{"formula": "TaNbMoFe", "sg": "F-43m", "xc": "r²SCAN", "formation energy [eV per atom]": -0.04}
{"formula": "La8GeBi3Te4", "sg": "R-3m", "xc": "r²SCAN+rVV10", "remark": "metallic, and in good metals electrons carry most of the heat", "bulk over shear modulus": 1.81, "longitudinal sound speed [km/s]": 3.76, "transverse sound speed [km/s]": 2.12, "mean sound speed [km/s]": 2.36, "Debye temperature [K]": 216, "minimum lattice thermal conductivity [W/(m K)]": 0.42}
{"formula": "MnAlTeO6", "sg": "C2/c", "xc": "r²SCAN+U", "calculated band gap [eV]": 0.89}
{"formula": "BaPd3Sn2", "sg": "P6mm", "xc": "r²SCAN", "interband ε2 (0.5 eV)": 39, "interband ε2 (0.75 eV)": 56, "interband ε2 (1 eV)": 28, "interband ε2 (1.25 eV)": 21, "interband ε2 (1.5 eV)": 14, "interband ε2 (2 eV)": 13}
{"formula": "BaSrSnO4", "sg": "Cmcm", "xc": "r²SCAN", "electrons per atom (filled shells, O 2p)": 5.2, "band centre from the valence band top (filled shells, O 2p) [eV]": -1.42}
{"formula": "C16H16N4O6S2", "sg": "P-1", "xc": "HSE", "calculated least direct gap [eV]": 3.91, "calculated band gap with spin-orbit coupling [eV]": 3.75}
{"formula": "RbInH2", "sg": "Cmcm", "xc": "r²SCAN", "electrons per atom (filled shells, Rb 4p)": 6.0, "band centre from the valence band top (filled shells, Rb 4p) [eV]": -12.23, "electrons per atom (filled shells, In 5s)": 1.1, "band centre from the valence band top (filled shells, In 5s) [eV]": -6.24, "electrons per atom (filled shells, In 5p)": 2.3, "band centre from the valence band top (filled shells, In 5p) [eV]": -2.55}
{"formula": "Rb2BaP2O6", "sg": "C2/m", "xc": "r²SCAN", "electron mass (normal to the bc plane) [m_e]": 0.53, "electron mass (along b) [m_e]": 0.65, "electron mass (along c) [m_e]": 1.2}
{"formula": "Li2ZnSiO4", "sg": "P21/c", "xc": "r²SCAN", "bulk over shear modulus": 2.01, "longitudinal sound speed [km/s]": 6.92, "transverse sound speed [km/s]": 3.78, "mean sound speed [km/s]": 4.22, "Debye temperature [K]": 575, "minimum lattice thermal conductivity [W/(m K)]": 1.7}
{"formula": "Cs2PS5", "sg": "P-1", "xc": "r²SCAN+rVV10", "distance to the next valence band [eV]": 0.07}
{"formula": "Li6Zn3(BO3)4", "sg": "P-1", "xc": "r²SCAN shifted to the HSE06 gap", "onset of direct absorption at 1 per μm [eV]": 6.29, "calculated onset above band gap [eV]": 0.68, "onset of direct absorption at 10 per μm [eV]": 7.26, "direct absorption at 589 nm [per μm]": 0.00, "efficiency of an ideal solar cell 0.5 μm thick by direct absorption [%]": 0.0}
{"formula": "YB5O9", "sg": "P21/c", "xc": "r²SCAN shifted to the HSE06 gap", "refractive index at long wavelengths": 1.69, "electronic permittivity": 2.86, "refractive index at 589 nm": 1.70, "birefringence at long wavelengths": 0.021, "birefringence at 589 nm": 0.022, "Abbe number": 77}